Simulation summary

Compound  Space group  Functional  Result
ScAgSe2  R-3m  r²SCAN  atomic volume 22 A^3/atom
Al6As3Sb2Bi  C2/m  GGA-PBEsol  average DOS within approximately ±0.4 eV of the Fermi level 0.386 states/eV per atom